Simulation summary

According to r2SCAN+rVV10, NdTeCl [P4/nmm] (for T = 300 K) has a frequency below which phonons contribute 50% of κL of 69 cm^-1 and a frequency below which phonons contribute 90% of κL of 189 cm^-1.

At the r2SCAN+U level, Mn3Hg2O8 [C2/m] (for T = 600 K) shows a frequency below which phonons contribute 50% of κL of 59 cm^-1 and a frequency below which phonons contribute 90% of κL of 354 cm^-1.

According to DFT-r2SCAN, FeAs4 [C2/m] (for T = 300 K) has a frequency below which phonons contribute 50% of κL of 88 cm^-1 and a frequency below which phonons contribute 90% of κL of 185 cm^-1.

At the DFT-r2SCAN level, NbCu3Se3S [R3m] (for T = 600 K) shows a frequency below which phonons contribute 50% of κL of 40 cm^-1 and a frequency below which phonons contribute 90% of κL of 67 cm^-1.

According to r2SCAN+rVV10, Na3SmBr6 [R-3] (at 300 K) has a frequency below which phonons contribute 50% of κL of 25 cm^-1 and a frequency below which phonons contribute 90% of κL of 62 cm^-1.

At the DFT-r2SCAN level, FeMg2BaH8 [P-3m1] (for T = 300 K) shows a frequency below which phonons contribute 50% of κL of 70 cm^-1 and a frequency below which phonons contribute 90% of κL of 217 cm^-1.

At the r2SCAN+U level, CuFe5O8 [F-43m] (at 300 K) shows a frequency below which phonons contribute 50% of κL of 55 cm^-1 and a frequency below which phonons contribute 90% of κL of 191 cm^-1.

At the r2SCAN+U level, spinel MnFe2O4 [Fd-3m] (at 600 K) shows a frequency below which phonons contribute 50% of κL of 64 cm^-1 and a frequency below which phonons contribute 90% of κL of 195 cm^-1.